Simulation summary

| compound | space group | system | method | remark | result |
|---|---|---|---|---|---|
| thorium tetrachloride (ThCl4) | I41/amd | neutral Va_Th, Cl-rich case, periodic cell with 30 atoms | DFT (PBEsol) | doubtful: the cell, or its vacuum, may be too small for this result | energy of formation 1.11 eV |
| GeSi2N4 (010) surface | P21/m | 5.9 Å thick film | CHGNet 0.3.0 (machine-learned potential) | - | surface energy 1.85 J/m² |